| formula | case | functional | remark | result |
|---|---|---|---|---|
| NH2/NH-terminated a-Si3N4, reconstructed, then dosed with HF at 6.9 nm⁻² | recoil ejection of SiF2 from the surface, kick along the outward normal to the group SiF2 as a whole, which has 2 Si-N bonds to the surface and whose Si lies 3.41 Å below the highest atom, 1.16 nm² cell at 0 K, one trajectory after a recoil of 14.59 eV, the departing fragment being the kicked atoms with any ligands that hung on them, less any that have broken away | r2SCAN molecular dynamics | a learned potential made the glass | magnetic moment within the departing fragment's atomic spheres at 8.26 fs 0.00 Bohr magnetons; magnetic moment within the departing fragment's atomic spheres at 17.06 fs 0.00 Bohr magnetons; magnetic moment within the departing fragment's atomic spheres at 29.06 fs 0.00 Bohr magnetons; magnetic moment within the departing fragment's atomic spheres at 47.06 fs 0.00 Bohr magnetons; magnetic moment within the departing fragment's atomic spheres at 79.44 fs 0.46 Bohr magnetons; magnetic moment within the departing fragment's atomic spheres at 120.56 fs 0.45 Bohr magnetons |
| aminated monoclinic HfO2(001), with 3.8 bridging NH2 and 3.8 bridging OH per nm², then modified (added HCl: 1.9 per nm²) | recoil ejection of HfCl from the surface, kick along the outward normal to the group HfCl as a whole with ligands that it shared with its neighbours, which has 6 Hf-O and 1 Cl-Hf bonds to the surface and whose Hf lies 3.18 Å below the highest atom, 1.06 nm² cell at 0 K, one trajectory after a recoil of 25.11 eV, the departing fragment being the kicked atoms with any ligands that hung on them, less any that have broken away | r2SCAN molecular dynamics | may be off, as the trajectory didn't conserve energy well | magnetic moment within the departing fragment's atomic spheres at 104.8 fs 0.00 Bohr magnetons; magnetic moment within the departing fragment's atomic spheres at 133.3 fs 0.00 Bohr magnetons; magnetic moment within the departing fragment's atomic spheres at 167.43 fs 0.00 Bohr magnetons; magnetic moment within the departing fragment's atomic spheres at 204.72 fs 0.00 Bohr magnetons; magnetic moment within the departing fragment's atomic spheres at 255.43 fs 0.00 Bohr magnetons; magnetic moment within the departing fragment's atomic spheres at 309.36 fs 0.00 Bohr magnetons |